DFT results

crystal  symmetry  case  functional  heat of formation [eV per atom]  lab value
LiCaAsO4  Pnma  -  r2SCAN  -2.33  -
KNaCl2  R-3m  -  r²SCAN+rVV10  -2.20  -
K2CoO2  P21/c, #14  -  r2SCAN  -1.37  -
NiZn3  I4/mmm, #139  -  r2SCAN  -0.17  -
BaPd2In  Pnma, #62  -  r2SCAN  -0.66  -
MgAu2In2  P-3m1, #164  -  r2SCAN  -0.38  -
Y2S3  C2/m  -  r2SCAN  -2.39  Y2S3 (P21/m): formation enthalpy = -1180 kJ/mol, or -2.446 eV/atom (298 K)
Cs3LiPb4  Cmcm  -  r2SCAN  -0.41  -
BaSc2F8  C2, #5  -  r2SCAN  -4.24  -
La2Pd2O5  P42/m  -  r²SCAN+rVV10  -2.46  -
NiAlSi2  Cmce  no spin  r2SCAN  -0.18  -
AgCuZnSnSe4  I-4, #82  -  r2SCAN  -0.45  -